Simulation summary

With GGA-PBEsol, we obtain for the zinc tungsten nitride Zn3WN4 (#4) a theoretical density of 7.281 g/cm3, a mean nearest-neighbour (NN) spacing of 1.883 angstrom, a unit-cell edge length a of 5.587 angstrom, a b of 5.401 angstrom, a length of lattice vector c of 6.592 angstrom and a conventional unit cell angle β of 91.04 degrees. With GGA-PBEsol, we obtain for the Co-Pd compound Co3Pd2 (#139) (magnetic ordering: ferromagnetic) a unit-cell edge length a of 2.612 angstrom, a length of lattice vector c of 17.89 angstrom, a theoretical density of 10.60 g/cm3 and a mean nearest-neighbour (NN) spacing of 2.516 angstrom.